| Formula | Space group | System | Functional | Remark | Strain energy [meV atom⁻¹] |
|---|---|---|---|---|---|
| NiAgAl2 | R3m | +3% biaxial strain in the (0001) plane | GGA-PBEsol | doubtful | 15.11 |